Calculated properties

Calculations on a surface Ir atom (bonded to 9 Ir, and to Cl of the adsorbate; 1.2 Å below the adsorbate-free surface's top heavy atom) beside intact adsorbed SiMe3Cl on Ir(111), with a quarter layer of O in fcc hollows (2×2) (coverage 0.98 per nm²) with PBEsol ΔSCF on r²SCAN+rVV10 geometries (remark: its lab check passed, but had no case like this; at best metastable, as a reacted form is lower) yield a core-level Ir 4f7/2 binding energy (from the Fermi level, calibrated to one measured line) of 60.37 eV and a core-level Ir 4f7/2 binding-energy shift (relative to the substrate's own line) of -0.44 eV.

With r²SCAN+rVV10, we obtain for wurtzite Al0.67Sc0.33N with La on 8.33% of the cation sites ((0001) film at +2% biaxial strain, one quasi-random Al28Sc16La4N48 cell) (remark: this method missed its lab check) an electromechanical coupling kt² of 24.8 %.